Formula & Space group & Case & Method & Result \\
\hline
BaHg & Pm-3m & (211) surface & DFT-r2SCAN & electron work function 2.39 eV \\
CaNi$_2$GeAs & I4mm & - & DFT-r2SCAN & atomic volume 16.2 Å³/atom \\
Mg$_3$Ta$_6$O$_{11}$ & P$\bar{3}$m1 & - & a fit to the RPA's screening (on r2SCAN's bands) & inverse screening radius 1.41 Å⁻¹ \\
thallium indium disulfide-III & - & - & Boltzmann equation in r2SCAN+rVV10 & proportion of κ$_L$ due to wave-like phonon tunnelling at room temperature (Boltzmann equation, r2SCAN) 9.32 %; ratio of κ$_L$ in the most conductive direction to that in the least conductive at room temperature (Boltzmann transport, r²SCAN) 1.41; smallest eigenvalue of the κ$_L$ tensor at room temperature (r2SCAN-BTE) 1.30 W m-1 K-1; mean phonon Γ/ω at room temperature (r2SCAN BTE) 5.15 %; orientation-averaged phonon thermal conductivity at room temperature from r²SCAN Boltzmann transport calculations 1.65 W m-1 K-1 \\